Compound  Space group  Functional  V/N [A^3/atom]
Ge3N2O3  Cmcm  MACE-MPA-0+D3(BJ) (machine-learned potential)  10.9
beta-platinous iodide  -  PBEsol  31.7
HfSn3Se2S6  C2/m  PBE+D3(BJ)  23.2
CsAuICl2  Fmmm  MACE-MPA-0 (machine-learned potential)  38.4